Ge3SrZn4 (space group P4/mmm)
functional: GGA-PBEsol
single-crystal elastic constant C33: 100.2 GPa
single-crystal elastic constant C44: 28.15 GPa
ν_VRH: 0.344

AlFe2Zn (space group I-4m2)
functional: GGA-PBEsol
single-crystal elastic constant C33: 144.2 GPa
single-crystal elastic constant C44: 83.70 GPa
largest local magnetic moment (spin contribution): 2.181 μB

Hf5N7Zr2 (space group I4/mmm)
functional: GGA-PBEsol
single-crystal elastic constant C33: 633.8 GPa
single-crystal elastic constant C44: 128.5 GPa
ν_VRH: 0.245

Au4Sc (space group I4/m)
functional: GGA-PBEsol
single-crystal elastic constant C33: 202.3 GPa
single-crystal elastic constant C44: 74.52 GPa
ν_VRH: 0.352
longitudinal wave speed c_L in a polycrystal: 3.745 km s⁻¹
isotropic aggregate V_S: 1.791 km s⁻¹
Debye temperature from elastic wave velocities: 232.2 K

Br6GeSn2 (space group P-31m)
functional: vdW-DF2
single-crystal elastic constant C33: 18.13 GPa
single-crystal elastic constant C44: 5.99 GPa
maximum zone-centre vibrational frequency of the computational cell: 145.2 1/cm
ν_VRH: 0.302

Sc4AlN3 (space group P63/mmc)
functional: HSE12s
single-crystal elastic constant C33: 312.9 GPa
single-crystal elastic constant C44: 109.9 GPa
ν_VRH: 0.191

Au5MgSr (space group I-4m2)
functional: GGA-PBEsol
single-crystal elastic constant C33: 178.2 GPa
single-crystal elastic constant C44: 21.65 GPa
ν_VRH: 0.376
longitudinal wave speed c_L in a polycrystal: 3.221 km s⁻¹
isotropic aggregate V_S: 1.434 km s⁻¹
Debye temperature from elastic wave velocities: 178.6 K

ScHI2 (space group R3m)
functional: r2SCAN+D3(BJ)
single-crystal elastic constant C33: 33.51 GPa
single-crystal elastic constant C44: 7.07 GPa
ν_VRH: 0.263

VTi3C3N (space group R3m)
functional: GGA-PBEsol
single-crystal elastic constant C33: 541.0 GPa
single-crystal elastic constant C44: 225.9 GPa
ν_VRH: 0.207
longitudinal wave speed c_L in a polycrystal: 10.31 km s⁻¹
isotropic aggregate V_S: 6.263 km s⁻¹
Debye temperature from elastic wave velocities: 975.2 K

Cu7PdPt4 (space group P-3m1)
functional: HSE12s
single-crystal elastic constant C33: 265.4 GPa
single-crystal elastic constant C44: 47.25 GPa
ν_VRH: 0.330

ScZrSe (space group P4/nmm)
functional: GGA-PBEsol
single-crystal elastic constant C33: 172.5 GPa
single-crystal elastic constant C44: 47.39 GPa
ν_VRH: 0.282
longitudinal wave speed c_L in a polycrystal: 5.116 km s⁻¹
isotropic aggregate V_S: 2.818 km s⁻¹
Debye temperature from elastic wave velocities: 339.2 K

Ba3NSn (space group P63/mmc)
functional: GGA-PBEsol
single-crystal elastic constant C33: 69.79 GPa
single-crystal elastic constant C44: 3.70 GPa
ν_VRH: 0.333
longitudinal wave speed c_L in a polycrystal: 2.614 km s⁻¹
isotropic aggregate V_S: 1.307 km s⁻¹
Debye temperature from elastic wave velocities: 136.5 K

NbS8Ta3 (space group R-3m)
functional: rVV10
single-crystal elastic constant C33: 55.40 GPa
single-crystal elastic constant C44: 5.25 GPa
maximum zone-centre vibrational frequency of the computational cell: 359.6 1/cm
formation energy referenced to the R-3m phases of TaS2 and NbS2: -2.357 meV per atom
ν_VRH: 0.299

GeLaRh (space group I41md)
functional: GGA-PBEsol
single-crystal elastic constant C33: 162.5 GPa
single-crystal elastic constant C44: 11.26 GPa
ν_VRH: 0.419
longitudinal wave speed c_L in a polycrystal: 4.045 km s⁻¹
isotropic aggregate V_S: 1.507 km s⁻¹
Debye temperature from elastic wave velocities: 181.8 K

TiNi2 (space group P63/mmc)
functional: GGA-PBEsol
single-crystal elastic constant C33: 353.4 GPa
single-crystal elastic constant C44: 43.63 GPa
ν_VRH: 0.341
longitudinal wave speed c_L in a polycrystal: 6.292 km s⁻¹
isotropic aggregate V_S: 3.091 km s⁻¹
Debye temperature from elastic wave velocities: 450.4 K

Au2In3Sb (space group P-4m2)
functional: GGA-PBEsol
single-crystal elastic constant C33: 99.71 GPa
single-crystal elastic constant C44: 15.54 GPa
ν_VRH: 0.396

AlCa2Cu3Ge4 (space group P-4m2)
functional: HSEsol
single-crystal elastic constant C33: 182.0 GPa
single-crystal elastic constant C44: 50.92 GPa
ν_VRH: 0.253

Pt2AuZn3 (space group P4/mmm)
functional: GGA-PBEsol
single-crystal elastic constant C33: 194.8 GPa
single-crystal elastic constant C44: 60.60 GPa
ν_VRH: 0.375
longitudinal wave speed c_L in a polycrystal: 3.995 km s⁻¹
isotropic aggregate V_S: 1.785 km s⁻¹
Debye temperature from elastic wave velocities: 246.2 K

Ge3Si4Sn5 (space group P3m1)
functional: DFT-LDA
single-crystal elastic constant C33: 144.2 GPa
single-crystal elastic constant C44: 31.41 GPa
ν_VRH: 0.271
Vickers hardness (empirical model): 5.106 GPa

Bi2Hf3P2Ti (space group P3m1)
functional: HSE
single-crystal elastic constant C33: 204.6 GPa
single-crystal elastic constant C44: 107.1 GPa
ν_VRH: 0.254

AlCu2InTe4 (space group I-42m)
functional: r²SCAN
single-crystal elastic constant C33: 74.17 GPa
single-crystal elastic constant C44: 32.59 GPa
ν_VRH: 0.301
longitudinal wave speed c_L in a polycrystal: 3.893 km s⁻¹
isotropic aggregate V_S: 2.077 km s⁻¹
Debye temperature from elastic wave velocities: 225.4 K

Al3Nb2Rh (space group P63/mmc)
functional: GGA-PBEsol
single-crystal elastic constant C33: 301.1 GPa
single-crystal elastic constant C44: 104.0 GPa
ν_VRH: 0.259
longitudinal wave speed c_L in a polycrystal: 6.772 km s⁻¹
isotropic aggregate V_S: 3.865 km s⁻¹
Debye temperature from elastic wave velocities: 516.1 K

AgRh3Sb4Sr2 (space group P-4m2)
functional: HSE
single-crystal elastic constant C33: 133.5 GPa
single-crystal elastic constant C44: 22.67 GPa
ν_VRH: 0.367

Ag2RuSc3 (space group P4/mmm)
functional: GGA-PBEsol
single-crystal elastic constant C33: 135.3 GPa
single-crystal elastic constant C44: 48.81 GPa
ν_VRH: 0.317
longitudinal wave speed c_L in a polycrystal: 4.925 km s⁻¹
isotropic aggregate V_S: 2.549 km s⁻¹
Debye temperature from elastic wave velocities: 323.4 K